Calculated properties

| Crystal | Symmetry | System | Functional | Remark | Result |
|---|---|---|---|---|---|
| m-zirconium oxide | - | substitutional magnesium impurity at the zirconium site adjacent to a substitutional nitrogen impurity at the oxygen site, charge 0, spin 1/2, on the O site with 3 Zr at a mean 2.09 Å, about C1 symmetry, nucleus: Zr with 6 O at 2.05 to 2.31 Å and 1 N at 2.26 Å, 2.26 Å from the atom with the most spin | HSE | the isotropic part is numerically unsure by about 3 MHz; the isotropic part lacks core polarization | principal ⁹¹Zr hyperfine value (smallest in size) 13.6 MHz; principal ⁹¹Zr hyperfine value (middle in size) 14.4 MHz; principal ⁹¹Zr hyperfine value (largest in size) 16.0 MHz |
| clean Ta(110) | - | surface Ta atom (bonded to H and 10 Ta, and to C and Si of the adsorbate; 0.2 Å above the adsorbate-free surface's top heavy atom) beside reacted SiHMe3 (split into C3H9Si (on Ta) and H (on Ta)), adsorption density 0.81 nm⁻² | RPBE ΔSCF on r²SCAN+rVV10 geometries | its lab check passed, but had no case like this; other products may be lower | core-level Ta 4f7/2 binding energy (from the Fermi level, calibrated to one measured line) 22.08 eV; core-level Ta 4f7/2 binding-energy shift (relative to the substrate's own line) 0.51 eV |
| the reaction Ni(tmeda)Cl2* + AlCl3* → Ni(tmeda)Cl* + AlCl4* on Al-terminated Ni2Al3(10-11) | - | tmeda: tetramethylethylenediamine | harmonic transition-state theory on rev-vdW-DF2 | this method missed its lab check on barriers; the path may rise further; a much lower path may exist; only an estimate, as no saddle converged | log10 of the forward rate constant in s⁻¹ (200 °C, per site at unit coverages) -4.8; log10 of the forward rate constant in s⁻¹ (300 °C, per site at unit coverages) -1.9; log10 of the forward rate constant in s⁻¹ (400 °C, per site at unit coverages) 0.1; log10 of the backward rate constant in s⁻¹ (300 °C, per site at unit coverages) -0.5 |
| clean Pd(111) | - | C atom (bonded to H, 2 C and Ru; C-C 1.43 to 1.44 Å, C-Ru 2.17 Å; one of 3 alike) of intact adsorbed Ru(EtCp)2, adsorption density 0.95 nm⁻² | r²SCAN on r²SCAN+rVV10 geometries | partly dissociated, with a bond stretched by over 18% | Bader charge of C (ground state) -0.07 e; Bader charge of C (with the core hole, counting its charge) -1.21 e; adsorbate's gain of Bader electrons with the core hole (which overstates the charge transfer) 0.82; range of the initial-state C 1s shifts over the like atoms (highest less lowest) 0.07 eV |
| normal-density amorphous SiO2 generated by bond switching | - | reaction Si-O + HCl → Si-Cl + H-O of one molecule with one Si-O bond, one bond chosen as representative, 1.62 Å long, coordination 4 O at the attacked Si and 2 Si at the leaving O, angle at that O 127° | rev-vdW-DF2 on r²SCAN+rVV10 geometries | the same calculation in r2SCAN+rVV10 missed its lab check on reaction energies; the glass is a bond-switching model | reaction energy (from the free gas and the empty glass, negative if favourable) 1.09 eV |
| clean Mo(110) | - | band of the antisymmetric stretch of H bonded to Mo and Si (mixed with the symmetric stretch of H bonded to Mo and Si; 2 modes per cell) at the reacting site after the step SiH3(NiPr2) → SiH3* + NiPr2*, computational cell 1.1 nm² in area | rev-vdW-DF2 | such values missed their lab check in r2SCAN+rVV10; the product may have lower forms | harmonic wavenumber (intensity-weighted mean) 1004 cm-1 |
| cubic yttrium(III) oxide | Ia-3, cubic | substitutional aluminum impurity at the yttrium site adjacent to a substitutional germanium impurity at the yttrium site, global-minimum configuration found for each charge state | HSE | not checked against measurements | change in formation energy at a hydrostatic volume change of -1.5% (charge +1, Fermi level at the valence band top) -334 meV; change in formation energy at a hydrostatic volume change of +1.5% (charge +1, Fermi level at the valence band top) 306 meV; change in formation energy at -2% biaxial strain in the (001) plane in the most favourable orientation (charge +1, Fermi level at the valence band top) -618 meV; change in formation energy at +2% biaxial strain in the (001) plane in the most favourable orientation (charge +1, Fermi level at the valence band top) 329 meV; change in formation energy at -1% strain under uniaxial stress along [110] in the most favourable orientation (charge +1, Fermi level at the valence band top) -175 meV; change in formation energy at +1% strain under uniaxial stress along [110] in the most favourable orientation (charge +1, Fermi level at the valence band top) 32 meV |
| Ru(0001) fully covered with fcc-site H | - | C atom (in C8H22N2Si; bonded to 3 H and C; C-C 1.53 Å) of reacted SiH2(NHtBu)2 (turned into C8H23N2Si (with H from the slab, on Ru)), adsorption density 0.63 nm⁻² | r²SCAN on r²SCAN+rVV10 geometries | other products may be lower | Bader charge of C (ground state) 0.00 e |
| zinc-blende indium(III) phosphide | - | substitutional nitrogen impurity at the phosphorus site adjacent to a hydrogen interstitial defect, charge +1, C3v symmetry, local vibrational mode: the highest of 4, mainly a stretch of N-H | r²SCAN | - | isotope shift of the harmonic wavenumber (D in place of the defect's H) -900.2 cm-1; harmonic H/D wavenumber ratio (D in place of the defect's H) 1.370; isotope shift of the harmonic wavenumber (¹⁵N in place of ¹⁴N at the defect's N) -7.1 cm-1 |
| elementary step Al(CH3)3* → Al(CH3)2* + CH3* on RhAl(110) (Al/Rh termination) precovered with 7.9 CH3 per nm² | - | slab area 1.01 × 10⁻¹⁴ cm² per cell | RPBE//rev-vdW-DF2 | the barrier may be too high, as the path starts above the reactants' lowest state | reverse activation barrier from the separately adsorbed products 0.27 eV; energy of the transition state relative to the gas-phase reactant 3.18 eV |
| W atom inserted into amorphous Mo2C | - | inserted into the largest voids, then relaxed, average over sites | r²SCAN | not checked against measurements; a learned potential made the glass | solution energy (against bulk W) 1.40 eV |
| zirconium disilicide | Cmcm, orthorhombic | sodium interstitial migration, unit cell chosen so that c < a < b | r²SCAN | - | Bader charge of Na (in the lowest state) 0.72 e; magnetic moment of Na (in the lowest state) 0 μB; relaxation volume (in the lowest state) 20.4 Å³; shortest Na-Si distance (in the lowest state) 2.46 Å; shortest Na-Zr distance (in the lowest state) 2.65 Å |
| HfSiO4 | I41/amd | Sb migration by the interstitial mechanism, path: the lowest for long-range travel along one line, charge -1 | r²SCAN | not checked against measurements | migration barrier 0.60 eV |
| hexagonal wurtzite Al0.67Sc0.33N(0001) slab between the Ti-terminated (111) surfaces of two TiN electrodes shorted together | - | 8 cation layers, zigzag-chain ordered alloy, rock-salt TiN lattice-matched to the film, abrupt monodomain, interfacial electrode metal plane at the top interface substituted by Ru, polarization directed toward the top interface | LDA on r²SCAN+rVV10 geometries | the same calculation in HSE06 missed its lab check; the electrode is strained by up to 5.6% | electron barrier (interface that the polarization points away from) 0.45 eV; electron barrier (interface that the polarization points toward) 1.43 eV; hole barrier (interface that the polarization points away from) 2.36 eV; hole barrier (interface that the polarization points toward) 1.38 eV |
| Ge atom inserted into amorphous W4N | - | inserted into the largest voids, then relaxed, average over sites | r²SCAN | this method missed its lab check; a learned potential made the glass; some hops end in hardly any well; other atoms move most in some hops; single hops understate the barrier to diffusion | barrier of the easiest single hop 2.02 eV; solution energy at the easiest hop's saddle (against bulk Ge) 2.68 eV |
| a-Hf2Si2O5N2 | - | one H2 molecule, lowest-energy interstitial site of one cell, centre 2.58 Å from the nearest pristine host atom, shortest contact with the host H···O 2.39 Å | PBE0-D3(BJ) on r²SCAN+rVV10 geometries | not checked against measurements; a learned potential made the glass | solution energy (from the free gas, negative if bound) -0.05 eV |
| α-quartz GeO2 | P3121 | Pt on Ge's site | r²SCAN | - | distance from the Pt atom to its nearest neighbour, O (charge -2) 2.00 Å; displacement of the Pt atom from the lattice site (charge -2) 0.34 Å; distance from the Pt atom to its nearest neighbour, O (charge -3) 1.99 Å; displacement of the Pt atom from the lattice site (charge -3) 0.74 Å |
| interstitial Cl in amorphous InGaZnO4 (cooled at 3 K/ps) | - | charge -1, as a chloride ion, with Cl bonded to Ga at 2.43 Å, In at 2.60 Å, Zn at 2.71 Å | r²SCAN | a learned potential made the glass | highest harmonic wavenumber of the defect's atoms, with the host held 257 cm-1; Bader charge of that Cl -0.68 e |
| Al2Sc | Fd-3m, cubic | free-standing 2.4 nm thick (111) film, atomic layers: 21, termination: Al on Sc (both faces), unrelaxed first interlayer spacing: 1.64 Å, temperature: 300 K, current direction: [1-21] | r²SCAN | not checked against measurements | ballistic conductance per width 13.5 G₀/nm; ballistic conductance per cross-sectional area 0.436 ×10¹⁵ S/m²; ratio to the bulk's ballistic conductance per area 0.796; ratio to the bulk's conductivity (at the same constant relaxation time) 0.629 |
| a-InGaZnO (In:Ga:Zn = 1:4:1) | - | Ga atom (with a share of the trapped electrons; neighbours O at 1.85, 1.89 and 1.91 Å; nearest metal Ga at 2.60 Å; 1.71 Å from the defect) at an O vacancy (charge 0; the missing O was bonded to 3 Ga; nearest metals Ga at 1.4 Å, Ga at 1.7 Å, Ga at 2.4 Å, Ga at 3.5 Å and In at 3.6 Å) | r²SCAN | such values missed their lab check; a learned potential made the glass | quadrupole coupling C_Q of ⁷¹Ga -20.5 MHz; field-gradient asymmetry η 0.35 |
| 2H-molybdenum(IV) sulfide | P6_3/mmc, hexagonal | substitutional oxygen impurity at the sulfur site adjacent to a substitutional titanium impurity at the molybdenum site, 2H polytype, at the measured lattice, charge 0, Cs symmetry, local vibrational mode: the highest of 4 | HSE | - | harmonic wavenumber 570 cm-1 |
| Ge(100)-(2×1), with one H on each dimer atom, after adsorbing 12.5 O per nm² | - | 1.28 nm² cell | rev-vdW-DF2//r²SCAN+rVV10 | a rebuilt layer, which a real surface needn't reach; r2SCAN+rVV10 missed its lab check on level shifts | shift of the vacuum level from the unmodified surface (against the potential deep in the slab) 1.62 eV |
| ferroelectric o-phase (Pca21) ZrO2 (001) layer between two grounded W (110) contacts | - | 8 cation planes thick, bcc W strained to fit the film, abrupt single-domain model, polarization counted from cubic fluorite, with 1/2 O added for each outermost cation at its top interface, at the top electrode | TASK on r²SCAN+rVV10 geometries | the same calculation in r2SCAN+rVV10 missed its lab check; includes any change in the interface's bonding | change in the electron barrier on polarization switching (pointing away from the electrode minus toward it) 0.27 eV |
| interstitial molecular O2 in amorphous gallium zinc oxide (Ga:Zn = 1:5) | - | averaged over sites bordering voids | HSE06 (relaxed in HSE06) | a learned potential made the glass; not checked against measurements; it may sooner change its charge at most sites; a lower hop is often missed; one hop doesn't show how mobile it is | lowest single-hop barrier (charge 0, O2 moves to another place) 1.71 eV |
| a-AlN | - | reaction Al-N + H2S → Al-SH + H-N of one molecule with one Al-N bond, site: one bond selected for low TS energy, length: 1.84 Å, attacked Al neighbours: 4 N, leaving N neighbours: 4 Al, angles to the bond at N: 87°, 119°, 125° | r²SCAN on r²SCAN+rVV10 geometries | the same calculation in r2SCAN+rVV10 missed its lab check on reaction energies; a learned potential made the glass; other bonds change too; the search is unsure in glasses with a metal; the attacked bond doesn't fully break | reaction energy (from the free gas and the empty glass, negative if favourable) 1.00 eV |
| hydroxylated rutile SnO2(110), with 4.7 terminal OH and 4.7 bridging OH per nm² | - | reaction O-H* + InMe3 → O-InMe2* + CH4 (first ligand exchange), 1.29 nm² cell | transition-state theory on rev-vdW-DF2//r²SCAN+rVV10 | r2SCAN+rVV10 missed its lab check on barriers; other bonds change too; sensitive to the slab's thickness | log10 of the rate of crossing the barrier in s⁻¹ (from the gas at 1 Torr, per free site, 100 °C) 4.6; log10 of the rate of crossing the barrier in s⁻¹ (from the gas at 1 Torr, per free site, 200 °C) 3.4; log10 of the rate of crossing the barrier in s⁻¹ (from the gas at 1 Torr, per free site, 300 °C) 2.7; log10 of the rate of crossing the barrier in s⁻¹ (from the gas at 1 Torr, per free site, 400 °C) 2.2; log10 of the rate constant of crossing the barrier in s⁻¹ (from the adsorbed state, 100 °C) 8.7; log10 of the rate constant of crossing the barrier in s⁻¹ (from the adsorbed state, 200 °C) 9.2 |
| Rh(111) + 12.1 F/nm² (adsorbed on the bare surface) | - | reaction HF(g) → F(surface) + 1/2 H2(g), periodic surface cell, 0.75 nm² in area | r²SCAN+rVV10 | this method missed its lab check; a rebuilt layer, which a real surface needn't reach; r2SCAN+rVV10's magnetism here may be an artefact | mean reaction energy (from zero up to this coverage) 0.22 eV |
| non-crystalline In-Zn oxide of metal composition In:Zn = 1:2 | - | O atom (bonded to 2 In and 2 Zn; 2.74 Å from the defect) at an O vacancy holding one H (charge -1; as H on metal; the missing O was bonded to 4 Zn; nearest metals Zn at 1.8 Å, Zn at 1.8 Å, Zn at 2.0 Å, Zn at 2.1 Å and Zn at 2.9 Å) | HSE06 on r²SCAN geometries | such values missed their lab check; a learned potential made the glass; it may ionize in a larger cell; metals trap two of the electrons, and in HSE06 such forms are almost never as stable as charge +1 | quadrupole coupling C_Q of ¹⁷O 1.08 MHz |
| gaseous Si(NEtMe)(OMe)3 | - | name: (ethylmethylamino)trimethoxysilane | binary-encounter-Bethe (BEB) theory on G0W0 levels//ωB97X-D3(BJ) | not checked against measurements | electron energy at the peak of the ionization cross section 78 eV |
| polar orthorhombic (Pca21) HfO2 with Y on 6.25% of the cation sites and compensating vacancies on 1.56% of the O sites | - | (111) film at -1% biaxial strain, one quasi-random Hf30Y2O63 cell, lowest unconstrained path found for polarization reversal in 32 formula units | r²SCAN+rVV10 | not checked against measurements | switching barrier 41.3 meV per formula unit |
| diamond cubic silicon | Fd-3m, cubic | substitutional nitrogen atom adjacent to a nickel interstitial defect, μ_tot(q = 0) = 1 μB, μ_tot(q = -1) = 0 μB | r²SCAN | such values missed their lab check | relaxation energy (charge 0, from the geometry of charge -1) 0.10 eV; Huang Rhys factor (charge 0, from the geometry of charge -1) 5.1; effective phonon energy (charge 0, along the 0/-1 configuration coordinate) 19 meV; relaxation energy (charge -1, from the geometry of charge 0) 0.11 eV; Huang Rhys factor (charge -1, from the geometry of charge 0) 5.7; effective phonon energy (charge -1, along the 0/-1 configuration coordinate) 20 meV |
| hexagonal boron nitride | - | boron-on-nitrogen antisite defect adjacent to a boron-on-nitrogen antisite defect, at the measured lattice, charge +1, spin 1/2, about Cs symmetry, nucleus: N with 3 B at 1.45 Å, 3.56 Å from the atom with the most spin, mean of 2 alike | HSE | - | net p spin on the atom (in its PAW sphere) 0.021 electrons |